Simulation summary

nickel palladium silicide Ni2Pd2Si [Cmmm, no. 65]
functional: DFT (r2SCAN)
computed band gap Eg: 0.00 eV

ordered CsO4I0.5Br0.5 [I-4m2, no. 119]
functional: DFT (r2SCAN)
remark: doubtful
c-axis lattice parameter: 14.74 angstrom
mean nearest-neighbour (NN) spacing: 1.940 angstrom

RbBrF2 [R-3m, no. 166], keeping the CsBrF2 lattice
functional: vdW-DF-cx
electron effective mass m*: 1.34 m0

chromium nickel fluoride CrNiF6 [R-3, no. 148]
functional: hybrid DFT (HSE06)
computed band gap Eg: 2.70 eV

IrCu8 intermetallic [I4/mmm, no. 139]
functional: GAM
E_f: 0.06 eV/atom

Zr6FeGaSn [P-6], -3% biaxial strain in the (0001) plane
functional: DFT (r2SCAN)
DOS within ~0.2 eV of EF: 1.228 states/eV per atom
strain energy per atom: 18.25 meV atom⁻¹
mean in-plane stress (negative in compression): -3.792 GPa

Sr2SI2 [P-3m1]
functional: rev-vdW-DF2
incompressibility: 19 GPa

Ca2LuNi7P3 [I-4m2]
functional: MACE-MPA-0 (machine-learned potential)
frequency of the lowest Γ-point optical mode (negative values denote imaginary frequencies): 68.41 1/cm

titanium nickel gallium nitride Ti4NiGaN2 [P-6m2, no. 187], -1.5% [1-100] uniaxial strain
functional: BLYP
DOS within ~0.2 eV of EF: 0.733 states/eV per atom

beryllium mercury zinc telluride BeHg2ZnTe4 [P-4m2, no. 115]
functional: PET-MAD-S 1.6+D3(BJ) (machine-learned potential)
frequency of the lowest Γ-point optical mode (negative values denote imaginary frequencies): 25.04 1/cm

CuP2MoSe6 [C2]
functional: PBEsol+DMFT
largest local d moment surviving at long times in the paramagnet: 2.701 μ_B
largest instantaneous d-electron local moment: 2.973 μ_B

cobalt vanadium germanide Co4VGe [Pmc21, no. 26]
functional: DFT-PBEsol
remark: doubtful: the cells may differ in a second way, such as a distortion that only some of them made, so their differences needn't come from the stated change
average volume per atom: 10.9 Å³/atom

AgNi7 intermetallic [R-3m, no. 166]
functional: DFT (r2SCAN)
total magnetic moment per atom: 0.63 Bohr magnetons per atom

ordered GaTe0.25Se0.75 [Cm, no. 8]
functional: r²SCAN+D3(BJ)
direction-averaged hole mass mh (harmonic mean): 0.313 m0

Zr2Ag2Mg3Sn [Fmmm]
functional: SevenNet-0 (machine-learned potential)
remark: without LO-TO splitting
highest optical phonon frequency at Γ: 249 1/cm

MgCu2In2S5 [P1], P1 order
functional: DFT (r2SCAN)
computed band gap Eg: 0.31 eV

sodium silver hafnium sulfide NaAg3HfS4 [Ima2, no. 46]
functional: hybrid DFT (HSE06)
mass density: 4.780 g/cm^3
mean nearest-neighbour (NN) spacing: 2.509 angstrom
a-axis lattice constant: 7.978 angstrom
b lattice parameter: 9.873 angstrom
c-axis lattice parameter: 11.53 angstrom

ordered Ga0.5Al0.5As0.25Sb0.75 [Fmm2, no. 42]
functional: DFT-PBEsol
average volume per atom: 27.3 Å³/atom

SbScO3 [R3m, no. 160]
functional: DFT-PBEsol
electron effective mass m*: 0.59 m0

W2Ta2S5Te3 [P3m1]
functional: DFT (LDA)
remark: doubtful: it includes the strain energy of another functional's geometry
E_f: -0.72 eV/atom

C10H10F6ClN2P [C2/m, no. 12], shear strain of +3% between the [100] and [010] directions
functional: PET-OMAD-S+D3(BJ) (machine-learned potential)
strain energy per atom: -0.017 meV atom⁻¹
shear stress component: 0.004 GPa

tin platinum sulfide SnPtS4 [P-4m2, no. 115]
functional: PBE0
remark: doubtful: it includes the strain energy of another functional's geometry
energy relative to the Imma ordering: -12.38 meV atom⁻¹

chalcopyrite CuInSe2 [I-42d], +3.6% shear strain between [001] and [100]
functional: DFT-PBEsol
strain energy per atom: 3.076 meV atom⁻¹
shear stress component: 1.147 GPa

Hf2TiW3C2 [P3m1]
functional: DFT (r2SCAN)
a-axis lattice constant: 3.050 angstrom
c-axis lattice parameter: 14.79 angstrom
mass density: 13.67 g/cm^3
mean nearest-neighbour (NN) spacing: 2.357 angstrom
d_min(W–first shell): 2.126 angstrom
maximum first-shell bond length around tungsten: 2.138 angstrom